Simulation summary

Task: estimate the r2SCAN+rVV10 result for the WF6/InP(110) adsorption system with a bare substrate (0.68 intact molecules per nm²).
Answer: min. d(W–P), adsorbate W to surface P 2.71 angstrom and largest change in W-F bond length on adsorption 0.103 angstrom